half-Heusler MgAuSn by DFT-r2SCAN => transparency bandwidth above the lowest plasmon energy 0.00 eV, hyperbolic bandwidth 0.00 eV, C*ab 44, CIELAB lightness 60, a* (+ red, − green) 43, b* color value (+ yellow, − blue) -10
MnSiN2 (Pna21) by Boltzmann equation in r2SCAN (remark: without scattering by spins) => ratio of κL in the most conductive direction to that in the least conductive at 300 K (Boltzmann transport, r²SCAN) 1.09, lattice thermal conductivity along the least conductive direction at 300 K (BTE, r2SCAN) 41.12 W/(m K), r²SCAN-calculated mean κph at 300 K 43.2 W/(m K)
Ag₂Cu₉AuO₆ (P3̄m1), temperature: 300 by Boltzmann equation in PET-MAD, on a structure that the potential relaxed and DFT didn't => relative contribution of four-phonon processes to the scattering of heat-carrying modes at 300 K, from the Boltzmann transport equation with a machine-learned potential 17.0 %, phonon MFP at 50% of cumulative κL at 300 K from the Boltzmann transport equation with an MLIP 6.9 nm, phonon thermal conductivity along a at 300 K from the BTE with MLIP force constants 2.61 W/(m K), MLIP-based phonon thermal conductivity in the b direction at 300 K from Boltzmann transport theory 2.61 W/(m K), lattice thermal conductivity along the c axis at 300 K (BTE, MLIP) 3.34 W/(m K)
BiSiTe₃ (R3̄), temperature: 600, bands: hse06, carriers: holes, doping: 19 by strained cells' levels (r2SCAN, without spin-orbit coupling) => valence-band deformation potential 3.1 eV
NdNbO₄ (P2/c) by r2SCANh, of the electrons alone, at long wavelengths => birefringence Δn 0.102, refractive index 2.083
Mg₂NbO₂F₃ (Pnma) by DFT-r2SCAN => magnetic moment per atom 0.00 μB/atom
Be₂BN(0001) surface (R3̄m) by DFT-r2SCAN => work function Φ 5.34 eV
Ba4Tc6O19 (I23) by DFT-HSE06 => calculated lowest direct bandgap 0.24 eV
ordered InSe₀.₂₅S₀.₇₅ (Pm) by r2SCAN+rVV10 => E_form -0.69 eV/atom
Tl₂CuZnScTe₄ (R3m), temperature: 600 by scattering in proportion to the density of states in r2SCAN with spin-orbit coupling => Seebeck coefficient α (no doping, 600 K, 1/τ ∝ DOS) 181 uV/K
Rb2CdZn2GeTe6 (P212121) by DFT-HSE06 => calculated electronic band gap 0.62 eV
MgZnB₂₄C₄ (Imm2) by DFT-r2SCAN => magnetic moment per atom 0.00 μB/atom